DFT results

We ran r²SCAN+rVV10 on a neutral S vacancy (site 2 of 3) in Ge8S3Se4Te (space group Pm) (32-atom cell, from the pure elements) and found that its ΔEf is 2.53 eV.